DFT results

When CeCo4B (P6/mmm) is calculated with r2SCAN, the unscreened plasma energy of the conduction electrons is 2.97 eV, the minimum unscreened plasma energy over polarizations is 2.39 eV, the plasmonic figure of merit −ε′/ε″ at 633 nm is 0.10, the solar absorptance of an opaque sample is 39 %, the luminous transmittance T_lum for a 10 nm thin film is 17 % and the absorptive part ε_2 of the interband dielectric function averaged from 800 to 2500 nm is 45. When ZrSc3C2S2 (P3m1, #156) is calculated with r2SCAN, the unscreened plasma energy of the conduction electrons is 3.10 eV, the minimum unscreened plasma energy over polarizations is 0.85 eV, the energy of the lowest-lying plasmon is 1.10 eV, the interband transition threshold is 0.44 eV, the width of the transparent region above the plasmon frequency is 0.33 eV and the solar absorptance of an opaque sample is 62 %. We ran r2SCAN on ScNiBC (P4/nmm) and found that its unscreened plasma energy of the conduction electrons is 2.88 eV, its minimum unscreened plasma energy over polarizations is 2.59 eV, its energy of the lowest-lying plasmon is 12.26 eV, its solar absorptance of an opaque sample is 49 %, its luminous transmittance T_lum for a 10 nm thin film is 25 % and its width of the hyperbolic region is 0.00 eV. We ran r2SCAN on Pt3Ag7 (C2/m) and found that its unscreened plasma energy of the conduction electrons is 5.83 eV, its minimum unscreened plasma energy over polarizations is 5.51 eV, its plasmonic figure of merit −ε′/ε″ at 633 nm is 0.57, its solar absorptance of an opaque sample is 34 %, its luminous transmittance T_lum for a 10 nm thin film is 31 % and its width of the hyperbolic region is 0.00 eV. We ran r2SCAN on ZnCo4Nb (F-43m, #216) and found that its unscreened plasma energy of the conduction electrons is 3.60 eV, its energy of the lowest-lying plasmon is 15.93 eV, its plasmonic figure of merit −ε′/ε″ at 633 nm is 0.18, its solar absorptance of an opaque sample is 38 %, its luminous transmittance T_lum for a 10 nm thin film is 20 % and its absorptive part ε_2 of the interband dielectric function averaged from 800 to 2500 nm is 53. When PtHf6As2 (P-62m, #189) is calculated with r2SCAN, the unscreened plasma energy of the conduction electrons is 3.59 eV, the minimum unscreened plasma energy over polarizations is 2.05 eV, the energy of the lowest-lying plasmon is 19.02 eV, the solar absorptance of an opaque sample is 44 %, the luminous transmittance T_lum for a 10 nm thin film is 21 % and the width of the hyperbolic region is 0.00 eV. We ran r2SCAN on AgPt3Ca4 (R-3m, #166) and found that its unscreened plasma energy of the conduction electrons is 4.52 eV, its energy of the lowest-lying plasmon is 10.20 eV, its plasmonic figure of merit −ε′/ε″ at 633 nm is 0.58, its solar absorptance of an opaque sample is 36 %, its luminous transmittance T_lum for a 10 nm thin film is 32 % and its width of the hyperbolic region is 0.00 eV. When Ti2Hf (P6/mmm, #191) is calculated with r2SCAN, the unscreened plasma energy of the conduction electrons is 2.61 eV, the minimum unscreened plasma energy over polarizations is 2.53 eV, the energy of the lowest-lying plasmon is 8.84 eV, the solar absorptance of an opaque sample is 41 %, the luminous transmittance T_lum for a 10 nm thin film is 18 % and the width of the hyperbolic region is 0.00 eV. When Mg2Rh2In (Immm) is calculated with r2SCAN, the unscreened plasma energy of the conduction electrons is 4.49 eV, the minimum unscreened plasma energy over polarizations is 3.82 eV, the energy of the lowest-lying plasmon is 13.87 eV, the plasmonic figure of merit −ε′/ε″ at 633 nm is 0.22, the solar absorptance of an opaque sample is 42 % and the luminous transmittance T_lum for a 10 nm thin film is 30 %. We ran r2SCAN on CrWV2 (P4/mmm, #123) and found that its unscreened plasma energy of the conduction electrons is 5.67 eV, its minimum unscreened plasma energy over polarizations is 4.24 eV, its energy of the lowest-lying plasmon is 11.83 eV, its solar absorptance of an opaque sample is 38 %, its luminous transmittance T_lum for a 10 nm thin film is 13 % and its width of the hyperbolic region is 0.00 eV. We ran r2SCAN on Ga3Zn2Ag6 (R-3m, #166) and found that its unscreened plasma energy of the conduction electrons is 7.77 eV, its minimum unscreened plasma energy over polarizations is 7.41 eV, its energy of the lowest-lying plasmon is 9.94 eV, its plasmonic figure of merit −ε′/ε″ at 633 nm is 2.1, its solar absorptance of an opaque sample is 14 % and its luminous transmittance T_lum for a 10 nm thin film is 24 %. When Bi3Se2S2 (C2/m) is calculated with r²SCAN+rVV10, the unscreened plasma energy of the conduction electrons is 3.13 eV, the minimum unscreened plasma energy over polarizations is 1.46 eV, the energy of the lowest-lying plasmon is 16.85 eV, the solar absorptance of an opaque sample is 57 %, the luminous transmittance T_lum for a 10 nm thin film is 30 % and the width of the hyperbolic region is 0.55 eV. When ZnRuNiTi (Pmmm, #47) is calculated with r2SCAN, the unscreened plasma energy of the conduction electrons is 2.82 eV, the minimum unscreened plasma energy over polarizations is 2.45 eV, the energy of the lowest-lying plasmon is 14.82 eV, the solar absorptance of an opaque sample is 41 %, the luminous transmittance T_lum for a 10 nm thin film is 13 % and the width of the hyperbolic region is 0.00 eV. We ran r2SCAN on RhIr4 (I4/m) and found that its unscreened plasma energy of the conduction electrons is 9.38 eV, its minimum unscreened plasma energy over polarizations is 9.29 eV, its plasmonic figure of merit −ε′/ε″ at 633 nm is 0.67, its solar absorptance of an opaque sample is 20 %, its luminous transmittance T_lum for a 10 nm thin film is 9 % and its width of the hyperbolic region is 0.00 eV. When ZrPd6Al5 (Cmmm) is calculated with r2SCAN, the unscreened plasma energy of the conduction electrons is 4.40 eV, the minimum unscreened plasma energy over polarizations is 3.15 eV, the energy of the lowest-lying plasmon is 16.67 eV, the plasmonic figure of merit −ε′/ε″ at 633 nm is 0.25, the solar absorptance of an opaque sample is 39 % and the luminous transmittance T_lum for a 10 nm thin film is 27 %. When AlTa4C3 MAX phase is calculated with r2SCAN, the unscreened plasma energy of the conduction electrons is 3.59 eV, the minimum unscreened plasma energy over polarizations is 2.22 eV, the energy of the lowest-lying plasmon is 22.94 eV, the plasmonic figure of merit −ε′/ε″ at 633 nm is 0.11, the solar absorptance of an opaque sample is 44 % and the luminous transmittance T_lum for a 10 nm thin film is 29 %.